Computed values

Formula	Space group	Case	Theory	Result
LiMgSb	F-43m	(331) surface	r2SCAN	surface energy 0.13 J/m²
rosiaite-type lead metaantimonate	-	neutral O vacancy	r2SCAN	change of the net moment by a vacancy 0.00 μB
As16 P16 Si16 Sn1 Zn15	C2	-	r2SCANh	net moment 0.00 μB per atom
(11-20) ordered Hf₀.₅Zr₀.₅ surface	P-6m2	-	r2SCAN	surface energy 1.88 J/m²
Ca3 Hg1 N1	Pm-3m	-	r2SCAN	shear modulus 44 GPa; Young's modulus 103 GPa
(111) rock-salt silver(I) fluoride surface	-	-	r2SCAN	surface energy 0.48 J/m²
(100) Br4 Rb1 Y1 surface	C2/c	-	r2SCAN+rVV10	surface energy 0.10 J/m²
As2 S4 Sr1	P1	-	r2SCAN+rVV10	shear modulus 10 GPa; Young's modulus 26 GPa
As1 S3 Sc4	I4/mmm	-	r2SCAN	bulk modulus 101 GPa
MgHg2Te3	Cc	interstitial Ag	r2SCAN+rVV10	binding energy of one added Ag atom -1.33 eV; volume that one added Ag atom takes up 21.6 Å³; change of the cell's net moment with one Ag atom added 0.00 μB
Cu2 Nb8 O21	C2/m	-	r2SCAN	energy of formation -2.65 eV per atom
Ba2 Br1 P1	R-3m	-	HSE06	calculated band gap 1.95 eV
Cr8 O48 Sr1 Te8 Y7	P-1	-	r2SCAN+U	energy of formation -2.36 eV per atom
Ti2MoIr	Fm-3m	-	LDA	energy of formation -0.66 eV per atom
BiCuSe2	Pnma	-	r2SCAN+rVV10	density 7.26 g/cm³; energy above competing phases 25 meV/atom; cohesive energy 3.31 eV/atom
BiTeO4	Cc	-	r2SCAN	volume 14.0 Å³ per atom